Simulation summary

wurtzite GaN [P63mc] was studied in GGA-PBEsol, where its on-site force constant of N (softest direction) equals 18.3 eV/Å², its on-site force constant of N (intermediate direction) equals 18.5 eV/Å² and its on-site force constant of N (stiffest direction) equals 18.5 eV/Å². Within HSE, N_i in alpha-aluminium oxide [R-3c, #167] (charge -3) is found to have an on-site force constant of N (softest direction) of 16.4 eV/Å², an on-site force constant of N (intermediate direction) of 27.4 eV/Å² and an on-site force constant of N (stiffest direction) of 35.5 eV/Å².